Within r2SCAN+rVV10//rev-vdW-DF2, Ru(C2H4)Cp(CO)2 adsorbed on Ru(0001) (remark: the same calculation in rev-vdW-DF2 missed its lab check) is found to have a formation energy (against Ru(s), CH4(g), H2O(g) and H2(g)) of 8.29 eV.